First-principles data

When 2H-SnS$_2$ (-2% equibiaxial strain in (0001)) is calculated with PBE+rVV10L, the hole conductivity effective mass (directional harmonic mean) is 0.566 mₑ, the strain energy is 8.936 meV atom⁻¹ and the average of the two in-plane principal stresses (tension taken as positive) is -3.080 GPa. We ran PET-OMAD-S (machine-learned potential) on CsK$_3$I$_4$ in Pm$\bar{3}$m, #221 and found that its Hill-averaged shear modulus G$_H$ is 4.95 GPa, its modulus of elasticity (Hill average) is 13.04 GPa, its maximum zone-centre vibrational frequency of the computational cell is 95.34 1/cm, its excess enthalpy over a mechanical mixture of Fm$\bar{3}$m KI and Fm$\bar{3}$m CsI is 21.30 meV atom⁻¹, its ν (Hill average) is 0.317 and its longitudinal sound speed in the polycrystalline material is 2.350 km s⁻¹. We ran r²SCAN on fluorite-type PtAl2 in Fm-3m and found that its density of states within about 0.2 eV of the Fermi energy is 0.373 states/eV per atom, its Fermi velocity averaged over the Fermi surface is 10.42 10⁵ m/s, its Drude plasma energy ħω_p averaged over directions is 8.146 eV and its directionally averaged resistivity–mean free path product is 8.229 10⁻¹⁶ Ω m². We ran MACE-MPA-0 (machine-learned potential) on GaBPSb in P3m1, #156 (-1.5% uniaxial strain parallel to [0001]) and found that its strain energy is 1.957 meV atom⁻¹ and its applied uniaxial stress (σ > 0 for tension) is -2.082 GPa. We ran PBE on B$_3$N$_2$P in I$\bar{4}$m2, #119 and found that its static dielectric constant ε$_0$ is 9. We ran PBEsol on Al$_2$BP$_3$ in I$\bar{4}$m2, #119 (-1% uniaxial strain parallel to [100]) and found that its cell length c is 16.06 Å, its density ρ is 2.547 g/cm^3, its avg. NN distance r$_{NN}$ is 2.194 Å, its shortest center-to-vertex distance in the B coordination polyhedron is 2.075 Å, its largest B–ligand distance in the first coordination shell is 2.089 Å and its strain averaged over the two transverse directions is 0.203 %. When CaF2-type NiSi$_2$ is calculated with PBE, the density of states within about 0.4 eV of the Fermi energy is 0.270 states/eV per atom. We ran PBEsol on rock-salt ZnS in Fm-3m and found that its K$_0$ is 100 GPa. As measured, it has a bulk modulus of 85 GPa (high-pressure phase, extrapolated to zero pressure, diamond-anvil powder XRD). When C15 TaV$_2$ (+3% equibiaxial strain in (001)) is calculated with r²SCAN, the electrical resistivity at 300 K is 98 uOhm cm. When HfTa$_2$C$_3$ in I4/mmm, #139 is calculated with r²SCAN, the K$_0$ is 307 GPa. We ran PBEsol on SiSn in P$\bar{6}$m2, #187 (-1.6% equibiaxial strain in (0001)) and found that its Hill-averaged shear modulus G$_H$ is 35.73 GPa, its modulus of elasticity (Hill average) is 91.38 GPa, its C$_{11}$ is 124.6 GPa, its C$_{12}$ is 48.88 GPa, its C$_{13}$ is 32.13 GPa and its C$_{33}$ is 143.8 GPa. We ran PET-MAD-S 1.6 (machine-learned potential) on hcp Zn (+3% equibiaxial strain in (11$\bar{2}$0)) (remark: doubtful: it relaxed to a cell whose proportions differ from the given one's by over 8%) and found that its strain energy is 11.72 meV atom⁻¹ and its average of the two in-plane principal stresses (tension taken as positive) is 3.948 GPa.